* O8 Si3 W1 [No. 5]: HSE06@PBE calculated Eg^dir 2.819 eV
* α-CdSO₄, +2% biaxial strain in the (100) plane: HSE06@PBE calculated Eg^dir 5.009 eV